First-principles data

[DFT (LDA)] Sn5SSe4 (#12) (remark: doubtful: it includes the strain energy of another functional's geometry): heat of formation = -0.50 eV atom⁻¹
[DFT-PBEsol] V6ZnHgN (vanadium zinc mercury nitride) (#139): N(E) within ~0.4 eV of EF = 0.923 states/eV per atom, mixing enthalpy with respect to P4/mmm V6Zn2N and P4/mmm V6Hg2N = 5.625 meV atom⁻¹